First-principles data

[GFN1-xTB (tight binding)] B6N5P [P-6m2]: lowest optical phonon at the zone centre (negative if imaginary) = -875.6 cm⁻¹
[PET-OMat-S (machine-learned potential)] Ge5SiN8 [I-4]: lowest optical phonon at the zone centre (negative if imaginary) = 152.8 cm⁻¹
[PBE] GeSc2Se4 [I-4m2]: lowest optical phonon at the zone centre (negative if imaginary) = -25.38 cm⁻¹
[PBE] barium zirconium tin oxide Ba3ZrSn2O9 [P4/mmm]: lowest optical phonon at the zone centre (negative if imaginary) = 70.37 cm⁻¹, mean electronic relative permittivity = 4.853, long-wavelength refractive index (mean over directions) = 2.203
[PET-OMat-S (machine-learned potential)] BaSnSTe [Pmm2]: lowest optical phonon at the zone centre (negative if imaginary) = -65.61 cm⁻¹
[PBEsol] Au4AsF [P-43m]: lowest optical phonon at the zone centre (negative if imaginary) = -28.32 cm⁻¹
[PBE] wurtzite cadmium sulphide, ε_biax = -2.4% in the (0001) plane: lowest optical phonon at the zone centre (negative if imaginary) = 40.28 cm⁻¹
[MACE-MPA-0 (machine-learned potential)] tantalum niobium nitride TaNbN2 [P3m1]: lowest optical phonon at the zone centre (negative if imaginary) = 94.00 cm⁻¹